amorphous-phase InGaZnO4, Ga atom (bonded to 4 O; 2.61 Å from the defect) at interstitial H (charge +1; as a hydroxyl; nearest metals Zn at 2.3 Å, In at 2.5 Å, Zn at 2.6 Å, Ga at 2.6 Å and Zn at 2.8 Å) | DFT-r2SCAN (remark: such values missed their lab check; a learned potential made the glass) | quadrupole coupling C_Q of ⁷¹Ga: 18.4 MHz | field-gradient asymmetry η: 0.76